First-principles data

r2SCAN+rVV10+SOC run on Cs₂RbGaF₆(110) surface [Fm3̄m, No. 225], 12.9 Å thick layer (remark: doubtful: it includes the strain energy of another functional's geometry) finished: surface energy per unit area = 0.43 J m⁻²